In₃GaN₄ (Pm) ((010) in-plane biaxial strain of -1%) was studied in PET-MAD-S 1.6+D3(BJ) (machine-learned potential), where its strain energy per atom equals 2.412 meV per atom and its mean biaxial stress (tension positive) equals -2.654 GPa.